compound, space group, method, result
MgTi2Ir3, "P4/mmm, #123", r2SCAN, mean atoms-in-molecules (AIM) basin volume for Mg 5.1 Å3; mean atoms-in-molecules (AIM) basin volume for Ti 8.6 Å3; mean atoms-in-molecules (AIM) basin volume for Ir 22.6 Å3
VFePt14, P4/mmm, r2SCAN, atomic volume 15.0 Å³/atom